Simulation summary

According to DFT-HSE06, neutral antisite zinc on the calcium sublattice (Zn$_\text{Ca}$) in Ca$_{2}$Cu$_{4}$ZnGe$_{3}$ (P$\bar{4}$m2) (periodic cell with 30 atoms) has a density of states within about 0.4 eV of the Fermi energy of 0.306 states/eV per atom.
At the DFT (LDA) level, β-Mn-type Mo$_{3}$Al$_{2}$C shows a density of states within about 0.4 eV of the Fermi energy of 0.679 states/eV per atom.
At the DFT (LDA) level, Y substituting for Nb in Nb2C (P-3m1) (1 in 18) shows a density of states within about 0.4 eV of the Fermi energy of 0.589 states/eV per atom.
At the DFT-r2SCAN level, Cr substituting for Al in fluorite-type PtAl2 (Fm-3m) (1 in 16) shows a density of states within about 0.4 eV of the Fermi energy of 0.377 states/eV per atom, a degree of spin polarisation around E$_{F}$ of 0.83 %, a net μ$_{spin}$ per cell of 3.617 μB and a highest spin magnetic moment among all atomic sites of 3.468 μB.
According to DFT-PBEsol, a neutral lanthanum monovacancy (V$_\text{La}$) (next to 8 La and 4 Mg) in MgLa$_{2}$Y (P4mm) (periodic cell with 32 atoms) has a density of states within about 0.4 eV of the Fermi energy of 1.240 states/eV per atom.
At the HISS level, a neutral copper monovacancy (V$_\text{Cu}$) in Mo$_{5}$CuAl$_{2}$ (P$\bar{4}$m2) (periodic cell with 32 atoms) shows a density of states within about 0.4 eV of the Fermi energy of 0.387 states/eV per atom.
At the GAM level, CuAgIn$_{12}$Bi$_{2}$ (I4/mmm) shows a density of states within about 0.4 eV of the Fermi energy of 0.442 states/eV per atom.
At the DFT-r2SCAN level, a neutral oxygen vacancy (site 2 of 2) in Pb₂HfRuO₆ (I4/m) (supercell of 30 atoms) shows a density of states within about 0.4 eV of the Fermi energy of 0.213 states/eV per atom, a degree of spin polarisation around E$_{F}$ of -97.43 %, a net μ$_{spin}$ per cell of 6 μB and a highest spin magnetic moment among all atomic sites of 1.533 μB.
At the DFT (LDA) level, an iodine substitutional on tellurium (I$_\text{Te}$) (site 1 of 3) in Zr$_{5}$Te$_{6}$ (P$\bar{3}$m1) (1-in-18 replacement) shows a density of states within about 0.4 eV of the Fermi energy of 0.652 states/eV per atom.
According to OFR2, the neutral aluminum self-interstitial (Al$_\text{i}$) in La$_{2}$Ir$_{3}$PdAl$_{4}$ (P$\bar{4}$m2) (periodic cell with 40 atoms) has a density of states within about 0.4 eV of the Fermi energy of 0.614 states/eV per atom.
According to WC, γ-TiAl has a density of states within about 0.4 eV of the Fermi energy of 0.913 states/eV per atom.
At the DFT (LDA) level, a lead substitutional on gallium (Pb$_\text{Ga}$) in NaCl-type GaTe (1-in-27 replacement) (remark: doubtful) shows a density of states within about 0.4 eV of the Fermi energy of 0.483 states/eV per atom.
According to DFT-r2SCAN, an antimony substitutional on silicon (Sb$_\text{Si}$) (4-fold site) in Ca$_{2}$Rh$_{4}$AlSi$_{3}$ (C222) (1-in-9 replacement) has a density of states within about 0.4 eV of the Fermi energy of 0.410 states/eV per atom.
According to vdW-DF-C09, B1 HfC has a density of states within about 0.4 eV of the Fermi energy of 0.142 states/eV per atom.
At the DFT-r2SCAN level, an arsenic substitutional on germanium (As$_\text{Ge}$) (4-fold site) in Ca$_{2}$Ir$_{4}$InGe$_{3}$ (P$\bar{4}$m2) (dopant: As, 6.67%) shows a density of states within about 0.4 eV of the Fermi energy of 0.388 states/eV per atom.
According to DFT (LDA), ZrTi4Se10 (P-3m1) has a density of states within about 0.4 eV of the Fermi energy of 0.389 states/eV per atom.